With GGA-PBEsol, we obtain for Mg<sub>4</sub>Zn<sub>3</sub>O<sub>7</sub> (R-3m) (-3% biaxial strain in the (0001) plane) a computed bandgap of 2.47 eV.
Calculations on Sr2Bi2O2Se3 (C2/m) with r²SCAN yield a computed bandgap of 1.48 eV.